Calculated properties

Compound & Space group & Functional & Formation enthalpy [eV atom⁻¹] \\
\hline
YPtP & P63/mmc & r²SCAN+rVV10 & -1.51 \\
tetragonal ordered Ge$_{0.5}$Si$_{0.5}$S$_2$ & I$\bar{4}$, #82 & DFT-r2SCAN & -0.57 \\
cubic Zr-Pd-Sn compound ZrPdSn & F$\bar{4}$3m, #216 & DFT-r2SCAN & -0.86 \\
tetragonal LaPtBC & P4/nmm, #129 & DFT-PBE & -0.51 \\
orthorhombic Tl$_2$Ag$_2$SiSe$_4$ & Ibam, #72 & DFT-r2SCAN & -0.44 \\
trigonal Na$_2$HfF$_6$ (sodium hexafluorohafnate) & P$\bar{3}$1m, #162 & PBE0 & -3.54 \\
tetragonal thallium tin sulfide (Tl$_4$SnS$_3$) & I4cm, #108 & r²SCAN+rVV10 & -0.41 \\
rhombohedral Ca$_2$MnZnSb$_2$F$_2$ & R3m, #160 & DFT-r2SCAN & -1.86 \\